{"compound": "bixbyite scandium oxide", "system": "F–Al complex (F_O–Al_Sc), charge +1, on the Sc site with 6 O at 2.12 Å, atom: F with 3 Sc at 2.16 to 2.27 Å, 1 Al at 2.29 Å and 5 O at 2.60 to 2.75 Å, part of the defect", "method": "r2SCAN meta-GGA", "Bader charge of F (ground state) [e]": -0.85}